Relaxed structures from a DFT study of N on C's site in C (Fd-3m)

They can include metastable forms and reference structures, such as a clean host or a free molecule. Learned potentials proposed many of the starting structures, and made any amorphous part.

A periodic cell (C215N, charge -1), relaxed in HSE06:
216
Lattice="0 0 10.6793 0 -10.6793 0 10.6793 0 0" pbc="T T T"
C 0.441 -10.243 0.442
C 4.003 -10.237 0.444
C 7.561 -10.231 0.446
C 2.212 -8.475 0.432
C 9.336 -8.459 0.442
C 5.769 -8.443 0.445
C 0.425 -6.687 0.432
C 3.938 -6.701 0.419
C 7.557 -6.671 0.448
C 2.199 -4.961 0.419
C 9.342 -4.896 0.444
C 0.456 -3.13 0.445
C 2.228 -1.342 0.448
C 9.348 -1.339 0.446
C 5.771 -4.888 0.464
C 4.011 -3.128 0.464
C 7.567 -3.11 0.451
C 5.789 -1.332 0.451
N 2.902 -5.998 1.121
C 10.224 -9.355 1.332
C 3.11 -9.349 1.33
C 6.667 -9.337 1.336
C 1.299 -7.601 1.326
C 8.449 -7.564 1.334
C 4.869 -7.545 1.34
C 6.667 -5.779 1.34
C 10.23 -5.789 1.33
C 1.354 -4.031 1.34
C 8.456 -4.004 1.337
C 3.12 -2.232 1.34
C 6.696 -2.203 1.344
C 10.242 -2.232 1.336
C 1.336 -0.451 1.334
C 4.895 -0.443 1.337
C 8.459 -0.441 1.337
C 4.916 -3.984 1.384
C 2.224 -10.237 2.223
C 5.784 -10.229 2.226
C 9.343 -10.236 2.223
C 0.426 -8.473 2.217
C 4 -8.45 2.22
C 7.559 -8.448 2.226
C 2.199 -6.7 2.158
C 5.771 -6.655 2.231
C 9.342 -6.675 2.223
C 0.45 -4.899 2.22
C 7.567 -4.89 2.229
C 2.245 -3.128 2.231
C 5.817 -3.083 2.226
C 9.35 -3.116 2.226
C 0.451 -1.34 2.226
C 4.009 -1.332 2.229
C 7.577 -1.322 2.226
C 4.175 -4.724 2.395
C 1.332 -9.346 3.109
C 4.894 -9.338 3.113
C 8.453 -9.341 3.114
C 6.669 -7.554 3.114
C 10.233 -7.567 3.109
C 3.12 -7.545 3.089
C 1.354 -5.78 3.089
C 8.456 -5.782 3.115
C 4.916 -5.735 3.136
C 3.164 -3.984 3.136
C 6.689 -3.995 3.124
C 10.241 -4.006 3.113
C 1.346 -2.23 3.114
C 4.904 -2.211 3.124
C 8.463 -2.22 3.117
C 3.117 -0.443 3.115
C 6.679 -0.437 3.117
C 10.238 -0.446 3.114
C 0.447 -10.234 4.003
C 4.006 -10.229 4.004
C 7.566 -10.229 4.006
C 9.344 -8.453 4.003
C 2.225 -8.443 3.989
C 5.784 -8.446 4.004
C 0.456 -6.674 3.989
C 4.011 -6.655 3.991
C 7.567 -6.669 4.009
C 2.245 -4.888 3.991
C 5.817 -4.894 4.037
C 9.35 -4.893 4.004
C 0.453 -3.116 4.004
C 4.006 -3.083 4.037
C 7.575 -3.11 4.009
C 2.231 -1.332 4.009
C 5.789 -1.325 4.009
C 9.35 -1.333 4.006
C 3.116 -9.336 4.887
C 6.675 -9.338 4.895
C 10.235 -9.344 4.891
C 1.338 -7.561 4.885
C 4.894 -7.554 4.889
C 8.456 -7.562 4.893
C 3.12 -5.779 4.887
C 6.696 -5.776 4.916
C 10.242 -5.783 4.887
C 1.346 -4.005 4.889
C 4.904 -3.995 4.909
C 8.463 -4.002 4.899
C 3.124 -2.203 4.916
C 6.679 -2.22 4.899
C 10.241 -2.225 4.895
C 1.337 -0.444 4.893
C 4.898 -0.437 4.899
C 8.457 -0.443 4.895
C 2.226 -10.231 5.781
C 5.786 -10.229 5.786
C 9.346 -10.233 5.784
C 0.446 -8.454 5.777
C 7.565 -8.451 5.784
C 4.006 -8.448 5.779
C 2.228 -6.671 5.777
C 5.789 -6.669 5.787
C 9.348 -6.673 5.781
C 0.451 -4.893 5.779
C 4.009 -4.89 5.787
C 7.577 -4.893 5.797
C 2.231 -3.11 5.787
C 5.789 -3.11 5.794
C 9.35 -3.113 5.786
C 0.449 -1.335 5.784
C 4.006 -1.322 5.797
C 7.567 -1.332 5.787
C 1.334 -9.345 6.668
C 4.894 -9.341 6.673
C 8.454 -9.343 6.673
C 3.114 -7.564 6.669
C 6.673 -7.562 6.676
C 10.233 -7.565 6.668
C 1.336 -5.785 6.669
C 4.895 -5.782 6.676
C 8.459 -5.782 6.679
C 3.117 -4.004 6.676
C 6.679 -4.002 6.683
C 10.238 -4.006 6.673
C 1.337 -2.226 6.676
C 4.898 -2.22 6.683
C 8.457 -2.224 6.677
C 3.118 -0.441 6.679
C 6.675 -0.443 6.677
C 10.235 -0.446 6.673
C 0.445 -10.237 7.562
C 4.003 -10.236 7.563
C 7.564 -10.233 7.565
C 2.222 -8.459 7.555
C 5.783 -8.453 7.564
C 9.342 -8.455 7.562
C 0.441 -6.677 7.555
C 4.003 -6.675 7.562
C 7.561 -6.673 7.568
C 2.224 -4.896 7.562
C 5.784 -4.893 7.57
C 9.343 -4.896 7.563
C 0.447 -3.116 7.564
C 4.006 -3.116 7.57
C 7.566 -3.113 7.57
C 2.226 -1.339 7.568
C 5.786 -1.333 7.57
C 9.346 -1.336 7.565
C 3.112 -9.355 8.444
C 1.328 -7.572 8.441
C 3.11 -5.789 8.449
C 10.224 -5.787 8.444
C 6.671 -9.344 8.455
C 10.231 -9.348 8.451
C 4.889 -7.567 8.453
C 8.448 -7.565 8.453
C 6.667 -5.783 8.462
C 1.332 -4.01 8.453
C 4.893 -4.006 8.461
C 8.453 -4.006 8.458
C 3.116 -2.233 8.462
C 6.675 -2.225 8.46
C 10.235 -2.228 8.455
C 1.334 -0.451 8.453
C 4.894 -0.446 8.458
C 8.454 -0.446 8.455
C 2.222 -10.243 9.34
C 5.783 -10.234 9.346
C 9.342 -10.237 9.344
C 0.439 -8.461 9.338
C 3.997 -8.473 9.325
C 7.558 -8.454 9.345
C 2.212 -6.687 9.324
C 9.336 -6.677 9.34
C 0.426 -4.902 9.325
C 4 -4.899 9.349
C 9.344 -3.116 9.346
C 0.446 -1.342 9.345
C 7.565 -1.335 9.348
C 5.769 -6.674 9.355
C 7.559 -4.893 9.35
C 2.225 -3.13 9.355
C 5.784 -3.116 9.352
C 4.006 -1.34 9.35
C 1.328 -9.357 10.227
C 4.889 -9.346 10.231
C 8.448 -9.345 10.233
C 3.106 -7.601 10.198
C 6.665 -7.561 10.238
C 10.221 -7.572 10.227
C 1.299 -5.794 10.198
C 8.449 -5.785 10.235
C 6.669 -4.005 10.245
C 10.233 -4.01 10.231
C 1.338 -2.234 10.238
C 4.894 -2.23 10.245
C 8.456 -2.226 10.237
C 3.114 -0.451 10.235
C 10.233 -0.451 10.233
C 6.673 -0.444 10.237
C 4.869 -5.78 10.253
C 3.12 -4.031 10.253

A periodic cell (C215N, charge +1), relaxed in HSE06:
216
Lattice="0 0 10.6793 0 -10.6793 0 10.6793 0 0" pbc="T T T"
C 0.445 -10.235 0.445
C 4.005 -10.235 0.444
C 7.564 -10.234 0.444
C 2.225 -8.457 0.445
C 5.784 -8.454 0.442
C 9.344 -8.455 0.445
C 0.442 -6.675 0.445
C 4.011 -6.681 0.439
C 7.565 -6.675 0.444
C 2.219 -4.889 0.438
C 5.788 -4.895 0.445
C 9.344 -4.895 0.444
C 0.446 -3.116 0.442
C 4.005 -3.112 0.445
C 7.565 -3.115 0.445
C 2.225 -1.334 0.444
C 5.785 -1.335 0.445
C 9.345 -1.336 0.444
C 3.115 -9.346 1.335
C 6.674 -9.343 1.336
C 10.236 -9.343 1.333
C 1.337 -7.563 1.328
C 4.893 -7.563 1.341
C 8.455 -7.565 1.335
N 3.115 -5.785 1.335
C 6.677 -5.785 1.335
C 10.233 -5.785 1.335
C 1.337 -4.006 1.341
C 4.893 -4.006 1.328
C 8.455 -4.005 1.335
C 3.115 -2.223 1.335
C 6.674 -2.226 1.333
C 10.236 -2.226 1.336
C 1.335 -0.445 1.335
C 4.895 -0.445 1.335
C 8.455 -0.445 1.335
C 2.225 -10.235 2.225
C 5.785 -10.235 2.225
C 9.345 -10.234 2.225
C 0.446 -8.454 2.227
C 4.005 -8.457 2.225
C 7.565 -8.455 2.225
C 2.219 -6.681 2.231
C 5.788 -6.675 2.225
C 9.344 -6.675 2.225
C 0.442 -4.895 2.224
C 4.011 -4.889 2.231
C 7.565 -4.895 2.225
C 2.225 -3.112 2.224
C 5.784 -3.116 2.227
C 9.344 -3.115 2.225
C 0.445 -1.335 2.225
C 4.005 -1.334 2.225
C 7.564 -1.336 2.225
C 1.335 -9.345 3.114
C 4.896 -9.345 3.116
C 8.455 -9.345 3.115
C 3.122 -7.563 3.113
C 6.676 -7.566 3.116
C 10.234 -7.565 3.114
C 1.337 -5.778 3.113
C 4.893 -5.792 3.113
C 8.455 -5.785 3.115
C 3.108 -4.006 3.113
C 6.675 -4.005 3.114
C 10.234 -4.004 3.116
C 1.334 -2.224 3.116
C 4.895 -2.225 3.114
C 8.455 -2.225 3.115
C 3.115 -0.445 3.115
C 6.675 -0.445 3.115
C 10.234 -0.445 3.115
C 0.445 -10.235 4.005
C 4.005 -10.235 4.004
C 7.565 -10.235 4.005
C 2.222 -8.454 4.003
C 5.785 -8.455 4.005
C 9.344 -8.455 4.005
C 0.446 -6.677 4.003
C 4.005 -6.675 4.007
C 7.565 -6.675 4.004
C 2.225 -4.895 4.007
C 5.784 -4.892 4.003
C 9.344 -4.895 4.004
C 0.444 -3.114 4.005
C 4.008 -3.116 4.003
C 7.565 -3.115 4.005
C 2.225 -1.335 4.004
C 5.785 -1.335 4.005
C 9.344 -1.335 4.005
C 3.116 -9.343 4.893
C 6.675 -9.345 4.895
C 10.234 -9.345 4.895
C 1.335 -7.565 4.895
C 4.896 -7.566 4.895
C 8.455 -7.565 4.894
C 3.115 -5.785 4.896
C 6.674 -5.786 4.893
C 10.236 -5.784 4.893
C 1.334 -4.004 4.895
C 4.895 -4.005 4.895
C 8.455 -4.005 4.894
C 3.114 -2.226 4.893
C 6.675 -2.225 4.895
C 10.234 -2.224 4.895
C 1.335 -0.445 4.894
C 4.895 -0.445 4.895
C 8.455 -0.445 4.895
C 2.225 -10.234 5.784
C 5.785 -10.235 5.785
C 9.344 -10.235 5.784
C 0.445 -8.455 5.784
C 4.005 -8.455 5.784
C 7.565 -8.455 5.785
C 2.225 -6.675 5.785
C 5.785 -6.675 5.784
C 9.345 -6.675 5.784
C 0.445 -4.895 5.784
C 4.005 -4.895 5.785
C 7.564 -4.894 5.784
C 2.225 -3.115 5.784
C 5.785 -3.115 5.784
C 9.344 -3.115 5.785
C 0.445 -1.335 5.785
C 4.005 -1.336 5.784
C 7.565 -1.335 5.784
C 1.335 -9.345 6.674
C 4.895 -9.345 6.674
C 8.455 -9.345 6.674
C 3.115 -7.565 6.674
C 6.675 -7.565 6.674
C 10.234 -7.565 6.674
C 1.335 -5.785 6.674
C 4.895 -5.785 6.674
C 8.455 -5.785 6.674
C 3.115 -4.005 6.674
C 6.675 -4.005 6.674
C 10.234 -4.005 6.674
C 1.335 -2.225 6.674
C 4.895 -2.225 6.674
C 8.455 -2.225 6.674
C 3.115 -0.445 6.674
C 6.675 -0.445 6.674
C 10.234 -0.445 6.674
C 0.445 -10.235 7.564
C 4.005 -10.234 7.565
C 7.565 -10.235 7.564
C 2.225 -8.455 7.564
C 5.785 -8.455 7.564
C 9.344 -8.455 7.564
C 0.445 -6.675 7.564
C 4.005 -6.675 7.563
C 7.564 -6.675 7.565
C 2.225 -4.895 7.563
C 5.785 -4.895 7.564
C 9.345 -4.894 7.565
C 0.445 -3.115 7.564
C 4.005 -3.115 7.564
C 7.565 -3.115 7.564
C 2.225 -1.336 7.565
C 5.785 -1.335 7.564
C 9.344 -1.335 7.564
C 3.114 -9.343 8.455
C 6.675 -9.345 8.454
C 10.234 -9.345 8.454
C 1.334 -7.566 8.453
C 4.895 -7.565 8.454
C 8.455 -7.565 8.454
C 3.115 -5.785 8.452
C 6.674 -5.784 8.455
C 10.236 -5.786 8.455
C 1.335 -4.005 8.454
C 4.896 -4.004 8.453
C 8.455 -4.005 8.454
C 3.116 -2.226 8.455
C 6.675 -2.224 8.454
C 10.234 -2.225 8.454
C 1.335 -0.445 8.454
C 4.895 -0.445 8.454
C 8.455 -0.445 8.454
C 2.225 -10.235 9.344
C 5.785 -10.235 9.344
C 9.344 -10.235 9.344
C 0.444 -8.455 9.343
C 4.008 -8.454 9.345
C 7.565 -8.455 9.344
C 2.225 -6.675 9.341
C 5.784 -6.677 9.345
C 9.344 -6.675 9.344
C 0.446 -4.892 9.345
C 4.005 -4.895 9.341
C 7.565 -4.895 9.344
C 2.222 -3.116 9.345
C 5.785 -3.114 9.343
C 9.344 -3.114 9.344
C 0.445 -1.335 9.344
C 4.005 -1.335 9.344
C 7.565 -1.335 9.344
C 1.334 -9.345 10.233
C 4.895 -9.345 10.234
C 8.455 -9.345 10.234
C 3.108 -7.563 10.236
C 6.675 -7.565 10.234
C 10.234 -7.566 10.233
C 1.337 -5.792 10.236
C 4.893 -5.778 10.236
C 8.455 -5.785 10.234
C 3.122 -4.006 10.236
C 6.676 -4.004 10.233
C 10.234 -4.005 10.234
C 1.335 -2.225 10.234
C 4.896 -2.224 10.233
C 8.455 -2.225 10.234
C 3.115 -0.445 10.234
C 6.675 -0.445 10.234
C 10.234 -0.445 10.234

A periodic cell (C215N, charge +1), relaxed in HSE06:
216
Lattice="0 0 10.6793 0 -10.6793 0 10.6793 0 0" pbc="T T T"
C 0.445 -10.235 0.444
C 4.005 -10.235 0.443
C 7.564 -10.234 0.443
C 2.225 -8.458 0.444
C 5.784 -8.454 0.441
C 9.344 -8.455 0.444
C 0.442 -6.675 0.444
C 4.011 -6.681 0.438
C 7.565 -6.675 0.443
C 2.219 -4.889 0.438
C 5.788 -4.895 0.444
C 9.344 -4.895 0.443
C 0.446 -3.116 0.441
C 4.005 -3.112 0.444
C 7.565 -3.115 0.444
C 2.225 -1.335 0.443
C 5.785 -1.335 0.444
C 9.345 -1.336 0.443
C 3.115 -9.347 1.334
C 6.674 -9.344 1.335
C 10.236 -9.344 1.333
C 1.337 -7.563 1.327
C 4.893 -7.563 1.341
C 8.455 -7.565 1.334
N 3.115 -5.785 1.334
C 6.677 -5.785 1.334
C 10.233 -5.785 1.334
C 1.337 -4.007 1.341
C 4.893 -4.007 1.327
C 8.455 -4.005 1.334
C 3.115 -2.223 1.334
C 6.674 -2.226 1.333
C 10.236 -2.226 1.335
C 1.335 -0.445 1.334
C 4.895 -0.445 1.334
C 8.455 -0.445 1.334
C 2.225 -10.235 2.224
C 5.785 -10.235 2.224
C 9.345 -10.234 2.224
C 0.446 -8.454 2.226
C 4.005 -8.458 2.224
C 7.565 -8.455 2.224
C 2.219 -6.681 2.23
C 5.788 -6.675 2.224
C 9.344 -6.675 2.224
C 0.442 -4.895 2.224
C 4.011 -4.889 2.23
C 7.565 -4.895 2.224
C 2.225 -3.112 2.224
C 5.784 -3.116 2.226
C 9.344 -3.115 2.224
C 0.445 -1.335 2.224
C 4.005 -1.335 2.224
C 7.564 -1.336 2.224
C 1.335 -9.345 3.113
C 4.896 -9.346 3.115
C 8.455 -9.345 3.114
C 3.122 -7.563 3.112
C 6.676 -7.566 3.115
C 10.234 -7.565 3.113
C 1.337 -5.778 3.112
C 4.893 -5.792 3.112
C 8.455 -5.785 3.114
C 3.108 -4.007 3.112
C 6.675 -4.005 3.113
C 10.234 -4.004 3.115
C 1.334 -2.224 3.115
C 4.895 -2.225 3.113
C 8.455 -2.225 3.114
C 3.115 -0.445 3.114
C 6.675 -0.445 3.114
C 10.234 -0.445 3.114
C 0.445 -10.235 4.004
C 4.005 -10.235 4.003
C 7.565 -10.235 4.004
C 2.222 -8.454 4.002
C 5.785 -8.456 4.004
C 9.344 -8.455 4.004
C 0.446 -6.678 4.002
C 4.005 -6.675 4.006
C 7.565 -6.675 4.003
C 2.225 -4.895 4.006
C 5.784 -4.892 4.002
C 9.344 -4.895 4.003
C 0.444 -3.115 4.004
C 4.008 -3.116 4.002
C 7.565 -3.115 4.004
C 2.225 -1.335 4.003
C 5.785 -1.335 4.004
C 9.344 -1.335 4.004
C 3.116 -9.344 4.892
C 6.675 -9.345 4.894
C 10.234 -9.345 4.894
C 1.335 -7.565 4.894
C 4.896 -7.566 4.894
C 8.455 -7.565 4.894
C 3.115 -5.785 4.895
C 6.674 -5.786 4.892
C 10.236 -5.784 4.892
C 1.334 -4.004 4.894
C 4.895 -4.005 4.894
C 8.455 -4.005 4.894
C 3.114 -2.226 4.892
C 6.675 -2.225 4.894
C 10.234 -2.225 4.894
C 1.335 -0.445 4.894
C 4.895 -0.445 4.894
C 8.455 -0.445 4.894
C 2.225 -10.234 5.783
C 5.785 -10.235 5.784
C 9.344 -10.235 5.784
C 0.445 -8.455 5.784
C 4.005 -8.455 5.783
C 7.565 -8.455 5.784
C 2.225 -6.675 5.784
C 5.785 -6.675 5.783
C 9.345 -6.675 5.783
C 0.445 -4.895 5.783
C 4.005 -4.895 5.784
C 7.564 -4.895 5.783
C 2.225 -3.115 5.783
C 5.785 -3.115 5.784
C 9.344 -3.115 5.784
C 0.445 -1.335 5.784
C 4.005 -1.336 5.783
C 7.565 -1.335 5.784
C 1.335 -9.345 6.673
C 4.895 -9.345 6.673
C 8.455 -9.345 6.673
C 3.115 -7.565 6.673
C 6.675 -7.565 6.673
C 10.234 -7.565 6.673
C 1.335 -5.785 6.673
C 4.895 -5.785 6.673
C 8.455 -5.785 6.673
C 3.115 -4.005 6.673
C 6.675 -4.005 6.673
C 10.234 -4.005 6.673
C 1.335 -2.225 6.673
C 4.895 -2.225 6.673
C 8.455 -2.225 6.673
C 3.115 -0.445 6.673
C 6.675 -0.445 6.673
C 10.234 -0.445 6.673
C 0.445 -10.235 7.563
C 4.005 -10.234 7.564
C 7.565 -10.235 7.563
C 2.225 -8.455 7.563
C 5.785 -8.455 7.563
C 9.344 -8.455 7.563
C 0.445 -6.675 7.563
C 4.005 -6.675 7.563
C 7.564 -6.675 7.564
C 2.225 -4.895 7.563
C 5.785 -4.895 7.563
C 9.345 -4.895 7.564
C 0.445 -3.115 7.563
C 4.005 -3.115 7.563
C 7.565 -3.115 7.563
C 2.225 -1.336 7.564
C 5.785 -1.335 7.563
C 9.344 -1.335 7.563
C 3.114 -9.344 8.454
C 6.675 -9.345 8.453
C 10.234 -9.345 8.453
C 1.334 -7.566 8.452
C 4.895 -7.565 8.453
C 8.455 -7.565 8.453
C 3.115 -5.785 8.451
C 6.674 -5.784 8.454
C 10.236 -5.786 8.454
C 1.335 -4.005 8.453
C 4.896 -4.004 8.452
C 8.455 -4.005 8.453
C 3.116 -2.226 8.454
C 6.675 -2.225 8.453
C 10.234 -2.225 8.453
C 1.335 -0.445 8.453
C 4.895 -0.445 8.453
C 8.455 -0.445 8.453
C 2.225 -10.235 9.343
C 5.785 -10.235 9.343
C 9.344 -10.235 9.343
C 0.445 -8.455 9.342
C 4.008 -8.454 9.344
C 7.565 -8.455 9.343
C 2.225 -6.675 9.34
C 5.784 -6.678 9.344
C 9.344 -6.675 9.343
C 0.446 -4.892 9.344
C 4.005 -4.895 9.34
C 7.565 -4.895 9.343
C 2.222 -3.116 9.344
C 5.785 -3.115 9.342
C 9.344 -3.115 9.343
C 0.445 -1.335 9.343
C 4.005 -1.335 9.343
C 7.565 -1.335 9.343
C 1.334 -9.346 10.232
C 4.895 -9.345 10.233
C 8.455 -9.345 10.233
C 3.108 -7.563 10.235
C 6.675 -7.565 10.233
C 10.234 -7.566 10.232
C 1.337 -5.792 10.235
C 4.893 -5.778 10.235
C 8.455 -5.785 10.233
C 3.122 -4.007 10.235
C 6.676 -4.004 10.232
C 10.234 -4.005 10.233
C 1.335 -2.225 10.233
C 4.896 -2.224 10.232
C 8.455 -2.225 10.233
C 3.115 -0.445 10.233
C 6.675 -0.445 10.233
C 10.234 -0.445 10.233
